DFT-HSE06 run on rhombohedral Sr3Ga2O6 (space group R-3c) finished: computed band gap E_g = 4.56 eV
r2SCAN+rVV10 run on cubic CaZn (space group Pm-3m), (110) facet finished: surface energy per unit area = 0.85 J m-2
DFT-HSE06 run on beta-CdUO4 finished: computed direct gap E_g^dir = 3.90 eV
an optimally tuned hybrid with spin-orbit coupling run on rhombohedral ZnGaPS (space group R3m) finished: computed band gap E_g = 2.97 eV
r2SCAN+rVV10 run on hexagonal SrCuBi (space group P63/mmc) finished: formation energy per atom = -0.64 eV atom⁻¹
HSE06, as a correction to r2SCAN+rVV10 run on monoclinic Cu2CdGeTe3Se (space group Cm), (001) facet finished: IP_HSE06 = 4.94 eV, EA (HSE06, most stable surface) = 4.15 eV
DFT-r2SCAN run on orthorhombic Y3Si5 (space group Fdd2), (001) facet finished: surface energy per unit area = 1.01 J m-2
DFT-r2SCAN run on Sr3LaNb3O12 (space group R3) finished: formation energy per atom = -3.28 eV atom⁻¹